First-principles data

Formula & Symmetry & Theory & Remark & Excess enthalpy over a mechanical mixture of P42/mnm AgCl and P42/mnm AgBr [meV/atom] \\
\hline
Ag$_4$BrCl$_3$ & Amm2, orthorhombic & HSEsol & doubtful: it includes the strain energy of another functional's geometry & 1.587 \\